Computed values

Task: estimate the PBEsol result for the (11-22) surface of Hf5Si3B (P63/mcm).
Answer: surface energy γ 2.28 J/m2

Task: estimate the r²SCAN+rVV10 result for the (1 0 2) facet of Sn3TeS6 (C2).
Answer: surface energy γ 0.39 J/m2